Calculated properties

PBEsol predicts that the (101) face of V$_{4}$Ru$_{4}$Ir$_{5}$ (I4/m, No. 87) (10.5 Å film) has a work function of 4.7 eV.